First-principles data

Sn2Ge2S3Se (Cm) by SevenNet-l3i5 (machine-learned potential) (remark: doubtful: it relaxed to a cell whose proportions differ from the given one's by over 8%; without LO-TO splitting) -> highest-frequency Γ mode without LO–TO splitting 253 1/cm